Computed values

| Compound | System | Theory | Remark | Result |
|---|---|---|---|---|
| germanium vacancy close to the interface between SiO2 and Si0.5Ge0.5(001) strained to the Si lattice constant | 2.0 Å into the Si0.5Ge0.5 from interface 2, at a site bonded to 1 Ge + 3 Si | r²SCAN | one site in one model; one charge is only metastable; the defect moves or rebonds away from this site; includes a wider rearrangement of the stack; its rebonding leaves an atom further out short of a bond; not converged with the cell's size; the same calculation in HSE06 missed its lab check | defect transition level (0/-3) above EV of Si0.5Ge0.5 0.58 eV |
| a Ge vacancy near the interface of pseudomorphic Si0.5Ge0.5 on Si(001) | 7.7 Å into the Si0.5Ge0.5 from interface 1, at a site bonded to 3 Ge + 1 Si | HSE | one site in one model; one charge is only metastable; a nearby site is lower; a lower state of another sort isn't counted; this method missed its lab check | defect transition level (+1/0) above EV of Si0.5Ge0.5 -0.39 eV; (+1/0) charge transition level below the CBM of Si0.5Ge0.5 1.12 eV; defect level (+1/0) above EV of silicon 0.13 eV; E_CBM(Si) − ε(+1/0) 1.00 eV |